We ran r2SCAN meta-GGA on a V$_{Si}$-F$_{O}$ pair in alpha-quartz SiO$_{2}$ in P3$_{2}$21 (charge state +1) and found that its atoms-in-molecules (AIM) charge of one oxygen atom 2.3 Å from the defect's center is -0.04 e, its q$_{Bader}$(O) for one atom 2.7 Å from the defect center (lower of 2 distinct values at this distance) is -0.82 e, its Bader charge of one O atom 2.7 Å from the defect center (higher value of the 2 types at that distance) is -0.76 e, its atoms-in-molecules (AIM) charge of one oxygen atom 2.8 Å from the defect's center is -1.60 e, its atoms-in-molecules (AIM) charge of one silicon atom 3.0 Å from the defect's center is 3.21 e and its atoms-in-molecules (AIM) charge of one oxygen atom 3.0 Å from the defect's center is -1.60 e. We ran r2SCAN on r2SCAN+rVV10 geometries on a surface O atom (bonded to 2 H and Hf; 0.2 Å above the adsorbate-free surface's top heavy atom) beside intact adsorbed HfI4 on hydroxylated ($\bar{1}$11) surface of monoclinic HfO$_{2}$ with 2.3 terminal and 2.3 bridging OH groups per nm² (surface coverage 0.76 nm⁻²) (remark: at best metastable, as a reacted form is lower; a bond of the surface opens) and found that its Bader charge on O in the ground state is -1.31 e and its q$_{Bader}$(O) with the core hole (hole charge included) is -0.88 e.